Computed values

Calculations on Zr2SnS6 (space group C2/m) with HSE06+D3(BJ) yield a bulk elastic modulus of 44 GPa.
Calculations on Cu₃TaS₂Te₂ (space group Cmm2, #35) with DFT (r2SCAN) yield a bulk elastic modulus of 38 GPa.
Calculations on Sr₂LaRuO₆ (space group R-3, #148) with PBE0 (remark: not the ground state) yield a bulk elastic modulus of 131 GPa.
Calculations on GaAl₆As₅Bi₂ (space group R3m, #160) with PET-MAD-S 1.6 (machine-learned potential) yield a bulk elastic modulus of 59 GPa.
Calculations on Al₃InS₂Se₄ (space group P1, #1) with DFT (PBEsol) yield a bulk elastic modulus of 30 GPa.
With DFT (r2SCAN), we obtain for InAlSn2 (space group P4/mmm) a bulk elastic modulus of 44 GPa.
Calculations on AgScS2 (space group P3m1) with DFT (PBEsol) yield a bulk elastic modulus of 80 GPa.
Calculations on Al₈P₇As (space group F-43m, #216) with GFN1-xTB (tight binding) yield a bulk elastic modulus of 69 GPa.
Calculations on LaNaOS (space group P4/nmm, #129) with SevenNet-l3i5 (machine-learned potential) yield a bulk elastic modulus of 63 GPa.
Calculations on LuRuIrGa₂ (space group I-4m2, #119) with DFT (PBEsol) yield a bulk elastic modulus of 145 GPa.
Calculations on CdLa₂SiO₆ (space group R-3, #148) with MACE-MPA-0 (machine-learned potential) yield a bulk elastic modulus of 140 GPa.
Calculations on Fe₈B₃C (space group P422, #89) with DFT (r2SCAN) (remark: doubtful) yield a bulk elastic modulus of 244 GPa.
Calculations on VNO₂F₆ (space group Cmmm, #65) with HSE06+D3(BJ) yield a bulk elastic modulus of 16 GPa.
With DFT (PBEsol), we obtain for HfTaIr2 (space group Pm) (remark: doubtful: two programs disagree under PBEsol) a bulk elastic modulus of 224 GPa.
Calculations on MgBeSbH (space group P3m1, #156) with DFT (PBEsol) yield a bulk elastic modulus of 59 GPa.
With DFT (PBEsol), we obtain for GaVO₄ (space group Cmcm, #63) a bulk elastic modulus of 103 GPa.
Calculations on LiCaBi (space group P6₃mc, #186) with PET-OMAD-S+D3(BJ) (machine-learned potential) yield a bulk elastic modulus of 27 GPa.
With PET-OMAD-S (machine-learned potential), we obtain for SrPbHf2O6 (space group Imm2) a bulk elastic modulus of 161 GPa.
With MACE-MPA-0 (machine-learned potential), we obtain for TiNbWN₃ (space group P-6, #174) a bulk elastic modulus of 358 GPa.
Calculations on CdWN₂ (space group P6₃mc, #186) with DFT (PBEsol) yield a bulk elastic modulus of 201 GPa.
With hybrid DFT (HSE06), we obtain for BaSrCu₂As₂ (space group P-3m1, #164) a bulk elastic modulus of 57 GPa.
With MACE-MPA-0+D3(BJ) (machine-learned potential), we obtain for Sb4Te4SeS (space group P2/m) a bulk elastic modulus of 32 GPa.
Calculations on NbMo₃S₄Se₂Te₂ (space group P3m1, #156) with r2SCAN+D3(BJ) yield a bulk elastic modulus of 52 GPa.
Calculations on ZrPdPt7 (space group Fmm2) with EAM (force field) yield a bulk elastic modulus of 207 GPa.
With rVV10, we obtain for Nb₃TeSe₈ (space group C2/m, #12) a bulk elastic modulus of 41 GPa.
Calculations on In₂Ga₂PSb₃ (space group P3m1, #156) with PET-MAD-S 1.6 (machine-learned potential) yield a bulk elastic modulus of 48 GPa.
Calculations on W₂IrPt (space group P4/mmm, #123) with DFT (r2SCAN) yield a bulk elastic modulus of 342 GPa.
Calculations on Sc₃GaInN₅ (space group Imm2, #44) with SevenNet-0 (machine-learned potential) (remark: doubtful: the cell is unstable against strain in DFT) yield a bulk elastic modulus of 196 GPa.
With PET-OMat-S+D3(BJ) (machine-learned potential), we obtain for YAgSe₂ (space group P2/m, #10) a bulk elastic modulus of 51 GPa.
Calculations on Ni₂Bi (space group Fd-3m, #227) with SevenNet-0 (machine-learned potential) yield a bulk elastic modulus of 105 GPa.
With DFT (PBEsol), we obtain for LaLuCu₂O₂Se₂ (space group P4mm, #99) a bulk elastic modulus of 90 GPa.
With DFT (PBEsol), we obtain for YZrB₄ (space group P6/mmm, #191) (superlattice with 1/1 periodicity) a bulk elastic modulus of 208 GPa.